Task: estimate the HSE06 result for TcI₃Br (P2₁/m, monoclinic).
Answer: calculated min. direct gap 1.14 eV

Q: What does HSE06 give for Rb₃RuO₃ (Cmcm, orthorhombic)?
A: The calculated min. direct gap is 2.51 eV.

Task: estimate the HSE06 result for Cs₂SrUSe₄ (P2/m, monoclinic).
Answer: calculated min. direct gap 2.61 eV

Q: What does HSE06 give for Li₂CaZrSe₄ (P2/m, monoclinic)?
A: The calculated min. direct gap is 1.33 eV, the calculated Eg^SOC is 1.20 eV and the calculated smallest direct gap including spin–orbit coupling (SOC) is 1.20 eV.

Q: What does HSE06 give for NdSbOSe₂ (P4/nmm, tetragonal) (remark: 4f levels left out)?
A: The calculated min. direct gap is 0.07 eV.

Task: estimate the r²SCAN result for TlBe₂F₅ (C2/c, monoclinic).
Answer: calculated min. direct gap 6.03 eV and calculated Eg^SOC 4.93 eV

Task: estimate the HSE06 result for C8H16N2O2S2 (P21/c).
Answer: calculated min. direct gap 2.94 eV and calculated Eg^SOC 2.94 eV

Task: estimate the HSE06 result for C₁₅H₉NO₃ (P1̄, triclinic).
Answer: calculated min. direct gap 3.30 eV and calculated Eg^SOC 3.19 eV

Q: What does HSE06 give for Ru(CO)₃(BF₄)₂·3H₂O (R3̄, rhombohedral)?
A: The calculated min. direct gap is 6.19 eV and the calculated Eg^SOC is 6.14 eV.

Q: What does HSE06 give for La₂AgGaSe₅ (Cmc2₁, orthorhombic)?
A: The calculated min. direct gap is 1.69 eV and the calculated Eg^SOC is 1.55 eV.

Q: What does HSE06 give for BaAl₂As₂ (P2₁/c, monoclinic)?
A: The calculated min. direct gap is 1.68 eV and the calculated Eg^SOC is 1.51 eV.

Task: estimate the HSE06 result for Ba₂NiIrO₆ (Fm3̄m, cubic).
Answer: calculated min. direct gap 1.94 eV

Task: estimate the HSE06 result for Fe₂ScF₉ (P3̄m1, trigonal).
Answer: calculated min. direct gap 5.71 eV

Task: estimate the r2SCAN+U result for KCuNiF6 (Imma).
Answer: calculated min. direct gap 0.15 eV

Q: What does HSE06 give for K₂Ge(OH)₆ (R3̄, rhombohedral)?
A: The calculated min. direct gap is 6.27 eV and the calculated Eg^SOC is 6.27 eV.

Q: What does r2SCAN+rVV10 give for CsRuHBr₆ (P1̄, triclinic)?
A: The calculated min. direct gap is 0.44 eV.

Task: estimate the r2SCAN+rVV10 result for Rb2ZnSiTe4 (I-42m).
Answer: calculated min. direct gap 1.54 eV and calculated Eg^SOC 1.09 eV

Task: estimate the HSE06 result for Rb₂Ca₃Br₈ (C2/m, monoclinic).
Answer: calculated min. direct gap 5.87 eV and calculated Eg^SOC 5.72 eV

Q: What does r2SCAN+rVV10 give for CsCuHfSe₂S (Cmcm, orthorhombic)?
A: The calculated min. direct gap is 0.75 eV and the calculated Eg^SOC is 0.74 eV.

Task: estimate the HSE06 result for C₈H₁₂N₂O₃ (P1̄, triclinic).
Answer: calculated min. direct gap 4.23 eV and calculated Eg^SOC 4.11 eV

Q: What does HSE06 give for BaCuCm₂O₅ (P4/mbm, tetragonal)?
A: The calculated min. direct gap is 3.52 eV and the calculated Eg^SOC is 3.08 eV.

Task: estimate the r2SCAN+U result for Mo₂(PO₄)₃ (P1, triclinic).
Answer: calculated min. direct gap 0.89 eV

Q: What does r²SCAN give for Rb₃NpF₆ (C2, monoclinic)?
A: The calculated min. direct gap is 1.12 eV and the calculated Eg^SOC is 0.84 eV.

Task: estimate the r²SCAN result for KAlW₂O₈ (P3̄m1, trigonal).
Answer: calculated min. direct gap 5.20 eV and calculated Eg^SOC 5.16 eV